DFT results

1. F-covered AlN(0001) (3 F per 4 topmost Al), surface F atom (bonded to Al; accepting an H bond from N; 0.1 Å below the adsorbate-free surface's top heavy atom; F-Al 1.68 Å) beside intact adsorbed NH3, coverage 1.00 per nm²: PBEsol ΔSCF on r2SCAN+rVV10 geometries (remark: its lab check passed, but had no case like this; the slab has an unscreened polarization field; the slab's own field lowers the top's lines by roughly 0.55 eV against the substrate's; a bond of the surface opens) core-level F 1s binding energy (from the vacuum level of the adsorbate-free surface, calibrated to one measured line) 690.95 eV
2. am-HfO₂ with a surface F concentration of 6.7 at./nm², F atom (bonded to Cl; F-Cl 1.65 Å) of intact adsorbed ClF3, coverage 0.84 per nm²: PBEsol ΔSCF on r2SCAN+rVV10 geometries (remark: its lab check passed, but had no case like this; one small patch, and a learned potential made the glass; the surface is metastable, as it has a lower form; partly dissociated, with a bond stretched by over 18%; at best metastable, as a reacted form is lower; less sure, as electrons probably drifted into a level that the hole pulls down) core-level F 1s binding energy (from the vacuum level of the adsorbate-free surface, calibrated to one measured line) 691.40 eV